DFT results

Compound	Symmetry	Case	Theory	Remark	Result
clean W(110)	-	reaction HfCp2Me2 → Hf(C5H5)2Me* + Me* (HfCp2Me2 = bis(cyclopentadienyl)dimethylhafnium) at a full inhibitor layer of butanal (bound by butanal → C4H7O* + ½ H2; 4.0 per nm²), at a gas pressure of 10 Pa, in a 1.48 nm² simulation cell	transition-state theory on rev-vdW-DF2//r²SCAN+rVV10	not checked against measurements; a product has no bond to the surface, and might desorb; from a constrained structure, not a true saddle; other bonds change too; the inhibitors move aside, over an unknown barrier; the top may be a constrained point on the way into the layer; with estimated vibrations	log10 of the back-reaction rate constant in s⁻¹ at 250 °C -1.9
F adsorbed on clean Ru(0001), coverage 1.3 nm⁻²	-	0.76 nm² supercell	r²SCAN+rVV10	-	average Bader charge, before surface modification, on surface Ru atoms that receive 1 added F -0.06 e; mean Bader charge of surface Ru bonded to 1 added F, after modification 0.13 e; dbb(Ru–Ru), mean over intact back bonds, before modification, surface Ru bonded to 1 added F 2.656 Å; mean bond distance from surface Ru carrying 1 added F to its back-bonded Ru neighbors, intact bonds, after modification 2.665 Å
reaction Ti(CH3)Cp2* → TiCp2* + CH3* on Al-terminated Al3Ti(110)	-	-	rev-vdW-DF2	this method missed its lab check; only an estimate, as no saddle converged	energy barrier for the surface reaction from the adsorbed initial state 0.25 eV
process PH2I(g) + e⁻ → PH2(g) + I⁺(g) + 2e⁻	-	-	r²SCAN-D4//ωB97X-D3(BJ)	not checked against measurements	thermochemical onset at 0 K 12.47 eV
interstitial H in amorphous In-Zn oxide (In:Zn = 1:2)	-	156-atom sample no. 6, Fermi level at the conduction band minimum, against ½H2	HISS	a learned potential made the glass; not checked against measurements	formation energy of the energetically most favourable site, charge +1 -0.88 eV; ΔEf(q = -1) at the lowest-energy site, with q = -1 limited to the hydride 0.30 eV
Al vacancy on Al-terminated L12 Al3Sc(210)	-	bulk-truncated surface, most stable termination	r2SCAN	not checked against measurements; its lowest form is 2 × Al vacancy plus Al adatom; a lower form of the defect may exist; uses lower magnetic states in which it wasn't relaxed; this ideal face wouldn't be stable in equilibrium	hTST prefactor for jumps in the [001] direction 28 THz; absolute value of the imaginary vibrational frequency at the transition state, along [001] 1.3 THz
MgZn2-type Cu2Cd	-	-	RPBE + Boltzmann transport	the same calculation in r2SCAN missed its lab check	ρa(295 K), phonon-limited 6.81 micro-ohm cm; phonon-limited electrical resistivity along c at 295 K 8.21 micro-ohm cm; orientationally averaged phonon-limited resistivity at 295 K 7.22 micro-ohm cm
polar Pca2₁ Hf0.5Zr0.5O2 containing Gd on 6.25% of cation sites together with compensating O-site vacancies on 1.56% of O sites	-	(111)-oriented film, ε = -2% (biaxial), one Hf15Zr15Gd2O63 special quasirandom structure, monodomain, x1 along the long cell axis, x3 along P referenced to fluorite	r²SCAN+rVV10	not checked against measurements	second-order elastic constant C44 88 GPa; second-order elastic constant C55 87 GPa; second-order elastic constant C66 124 GPa
a-SiCN:H (39 at.% H, Si36N22C28H54)	-	one H2O molecule, most favorable site in one cell, center to nearest glass atom 2.33 Å before insertion, shortest contact after insertion 1.98 Å for H–N	r²SCAN+rVV10	not checked against measurements; the glass is a bond-switching model; for the intact gas, which may also react with the glass	E_sol (vs. free gas, < 0 if bound) -0.58 eV; zero-point energy correction to the solution energy 0.07 eV
amorphous SiOCN with 11 at.% H (Si40O40N18C10H14 model)	-	reaction Si-O + H2O → Si-OH + H-O of one molecule with one Si-O bond, attack on one representative Si center with 2 O, 1 N and 1 C neighbors, breaking its 1.63 Å bond to the O that bridges 2 Si at 126°	PBE0-D3(BJ) on r²SCAN+rVV10 geometries	the glass is a bond-switching model; the attacked bond doesn't fully break	calculated zone-centre energy gap of the cell at the reaction's saddle point 6.44 eV; calculated HOMO–LUMO gap of the product cell at Γ 6.28 eV
intermediate in the gas-phase ligand metathesis TaBr5 + BH3 → TaHBr4 + BH2Br	-	total spin 0, having both the existing and the new bonds	ωB97X-D3(BJ)	-	ΔS with respect to the free reactants at 298 K and 1 bar -145.1 J/(mol K); Ta–B bond length (additional bond between the reactants) 2.74 Å; Ta-B Mayer bond order (extra bond between the reactants) 0.20; Hirshfeld group charge Q of the atoms originating from the first reactant 0.20 e
NiAl	Pm-3m	0.2 at.% excess Al	PBEsol + transition-state theory with r²SCAN vibrations	the same calculation in r2SCAN missed its lab check on diffusion in compounds; a lower path may exist	Ea of the net-transport (non-tracer) diffusivity of Ni at 300 °C 2.68 eV; log₁₀(D / cm² s⁻¹) for net Ni transport at 100 °C (non-tracer) -38.2; log₁₀(D / cm² s⁻¹) for net Ni transport at 300 °C (non-tracer) -25.6; log₁₀(D / cm² s⁻¹) for net Ni transport at 400 °C (non-tracer) -22.1
OH-terminated SiO2(101) (α-cristobalite, single silanols, 4.9 OH nm⁻²)	-	etch step (*O)3ZrF + HF(g) + H2O(g) → (*O)2ZrF2···*OH + H2O(g) (HF adding across the Zr-O back bond, with H2O as the proton's relay; Zr in place of the reacting Si atom), cell area 1.63 nm²	HSE06-D3(BJ)//r²SCAN+rVV10	not checked against measurements; a better way to the gas may need less	energy required to desorb the volatile reaction product 0.81 eV
niobium trialuminide	I4/mmm	Al vacancy defect, D0_22 structure, Wyckoff multiplicity 4, site symmetry -4m2	RPBE + dilute-defect thermodynamics	the same calculation in r2SCAN missed its lab check on diffusion in compounds	apparent defect formation energy at 300 °C, stoichiometric composition 2.16 eV; apparent activation energy of defect formation at 300 °C for a 0.2 at.% Al excess 2.70 eV; apparent activation energy of defect formation at 300 °C for a 0.2 at.% Nb excess 1.75 eV
C	Fd-3m	N on C's site next to a vacancy of C, charge -2, spin 1/2, about Cs symmetry, nucleus: C with 4 C at 1.53 to 1.55 Å, 2.45 Å from the atom with the most spin, mean of 2 alike, the higher in isotropic coupling's size of 2 such	r²SCAN on HSE06 geometries	in a test radical the isotropic part was over 25% off the all-electron value	A_iso(¹³C) 23.3 MHz; dipolar ¹³C hyperfine coupling constant T (A∥ = a_iso + 2T) 2.68 MHz
process HfCl2(NH2)2(g) + e⁻ → HfCl(NH2)2(g) + Cl⁺(g) + 2e⁻	-	-	B2GP-PLYP-D3(BJ)//ωB97X-D3(BJ)	not checked against measurements	thermochemical onset at 0 K 18.30 eV